First-principles data

Q: What does PET-OMAD-S (machine-learned potential) give for Ni2InBi (Pmn2_1) (+1.5% biaxial strain in the (010) plane)?
A: The volume is 17.1 Å³/atom.

Q: What does LDA give for an atomically thin sheet of Bi2S3?
A: The electron affinity is 4.62 eV.

Q: What does PBE give for Ti5NbN6 (C2/m)?
A: The calculated band gap is 0.00 eV.

Q: What does CHGNet 0.3.0 (machine-learned potential) give for CuAg7O4 (R-3m) (-1% biaxial strain in the (10-10) plane)?
A: The energy relative to the unstrained cell is 0.158 meV/atom and the mean in-plane stress, positive in tension is -0.179 GPa.

Q: What does r2SCAN give for β-Pt2Si?
A: The density of states within about 0.2 eV of the Fermi level is 0.194 states/eV per atom.

Q: What does PET-OMAD-S (machine-learned potential) give for Ba2InPO6 (P4/mmm)?
A: The shear modulus (Hill average) is 74.56 GPa, the Young's modulus (Hill average) is 186.0 GPa, the elastic constant C11 is 230.2 GPa, the elastic constant C12 is 95.62 GPa, the elastic constant C13 is 69.37 GPa and the elastic constant C33 is 185.8 GPa.

Q: What does LDA give for Hf2ZrTiO8 (P-42m) (-1.5% biaxial strain in the (001) plane)?
A: The mean in-plane stress, positive in tension is -8.101 GPa.

Task: estimate the PBEsol result for an atomically thin sheet of Ga2SeS.
Answer: energy of formation -0.53 eV/atom